When Zr2Ga (space group I4/mcm) is calculated with r2SCAN, the mean interband ε2 from 800 to 2500 nm is 31.

When Y3CSb (space group P4/mbm) is calculated with r2SCAN, the interband ε2 (3 eV) is 9.3 and the interband ε2 (5 eV) is 7.1.

We ran r2SCAN+rVV10 on C7H13CoN12 (space group P-1) and found that its distance to the next valence band is 0.06 eV.

When PtGeTe (space group Pmn2_1) is calculated with r2SCAN, the mean Bader basin volume (Pt) is 21.9 Å³, the mean Bader basin volume (Ge) is 17.0 Å³ and the mean Bader basin volume (Te) is 26.0 Å³.

We ran HSE06 on La3InO3 (space group C2/m) and found that its computed band gap with spin-orbit coupling is 0.00 eV.

We ran HSE06 on In2SnO5 (space group Cmcm) and found that its computed band gap is 2.9 eV.

We ran r2SCAN on Na5Cd3F12 (space group P-62m) and found that its nearest neighbours (Cd–F) is 2.13 Å and its nearest neighbours (Na–F) is 2.23 Å.

When Mg2WMoN4 (space group P-6m2) is calculated with r2SCAN, the elastic constant (C11) is 599 GPa, the elastic constant (C12) is 170 GPa, the elastic constant (C13) is 89.1 GPa, the elastic constant (C33) is 560 GPa and the elastic constant (C44) is 183 GPa.

When BaLa2WO7 (space group P2_1/c) is calculated with r2SCAN, the volume is 15 Å³/atom.

When LaAg5 (space group P6/mmm) is calculated with r2SCAN, the plasma frequency is 4.88 eV, the rms Fermi velocity is 6.70 ×10⁵ m/s, the resistivity times mean free path is 14.5 ×10⁻¹⁶ Ω m², the lowest plasma frequency is 4.36 eV, the highest plasma frequency is 5.12 eV and the resistivity times mean free path along best axis is 13.6 ×10⁻¹⁶ Ω m².

When Rh7Ga3 (space group C2/m) is calculated with r2SCAN, the permittivity at 633 nm (ε1) is -7.4 and the permittivity at 633 nm (ε2) is 30.

When VO(PO4) (space group C2/m) is calculated with r2SCAN+rVV10, the mean Bader charge (V) is 2.35 e, the mean Bader charge (P) is 3.89 e and the mean Bader charge (O) is -1.25 e.